Gd2Mo4O15 in P-1
functional: derived from Berry phases for the Born charges (r2SCAN+U)
largest principal Born charge of Mo: 8.48 e